Calculated properties

* Ru segregated at the Σ5 (310)[001] symmetric tilt grain boundary in bcc Mo, 1 solute atom per 0.78 nm²: DFT-PBEsol (remark: the same calculation in r2SCAN missed its lab check) lowest segregation energy, referenced to a substitutional site in bulk Mo (negative values favour segregation) -0.66 eV